Formula & Space group & System & Theory & Result \\
\hline
Nb3Mo13 & Amm2 & -2.4% biaxial strain in the (001) plane, other dimensions held & DFT (PBEsol) & calculated band gap 0.00 eV \\
VMo5Sn2 & P-4m2 & - & revTPSS & DOS within ~0.2 eV of EF 0.583 states/eV per atom \\